DFT results

Sn-doped AlSb (F-43m, 5.4×10²⁰ cm⁻³, 3.12% of Al sites substituted), periodic doping, neutral charge state, lattice vectors held at pristine r2SCAN+rVV10 values, SOC off by TASK on r²SCAN geometries (remark: not checked against measurements) => supercell magnetic moment per dopant atom 0.85 μ_B, magnetic moment of the tin atom 0.12 μ_B, magnetic moment on the atoms neighboring Sn 0.33 μ_B